DFT results

* trigonal NbSi7C8 (space group P3m1, #156), under biaxial strain of +3% in the (0001) plane, other dimensions fixed: DFT (PBEsol) theoretical energy band gap 0.00 eV
* epsilon-cobalt monosilicide, biaxial ε_∥ = +1.5%, (111) plane: DFT (PBE) a-axis lattice constant 4.458 Å, mass density 6.525 g/cm³, average nearest-neighbour interatomic distance 2.326 Å, smallest first-neighbour distance of silicon 2.296 Å, first-shell Si bond distance (max.) 2.789 Å, ε_zz (z normal to the (111) plane) -1.031 %; vs measured: unstrained CoSi (B20, P213): density 6.5 g/cm³; unstrained CoSi (FeSi type (B20), P213): a = 4.44 Å
* tetragonal Ba2ZrPbO6 (space group P4/mmm, #123), biaxial ε_∥ = +1.2%, (001) plane: DFT (PBEsol) (remark: without LO-TO splitting) highest phonon wavenumber at q = 0 (without LO–TO splitting) 706 cm⁻¹
* trigonal SnTiS2Se2 (space group P3m1, #156), biaxial ε_∥ = +1%, (0001) plane: r2SCAN+rVV10 lowest Γ-point phonon frequency excluding acoustic modes (imaginary reported as negative) 25.67 cm⁻¹
* Pt2InSb (space group P21/m): r2SCAN meta-GGA (remark: doubtful: it includes the strain energy of another functional's geometry) heat of formation -0.41 eV atom⁻¹
* hexagonal TaVN2 (space group P-6m2, #187), under biaxial strain of +2% in the (0001) plane, other dimensions fixed: DFT-LDA density of states N(E) averaged over approximately E_F ± 0.2 eV 0.140 states/eV per atom
* GaAlO3 (space group R3c), +2.4% uniaxial strain along [0001]: DFT (PBEsol) electron effective mass 0.32 m₀
* monoclinic Li2NiCuO4 (space group P2/m, #10): PBE+U density of states N(E) averaged over approximately E_F ± 0.2 eV 0.141 states/eV per atom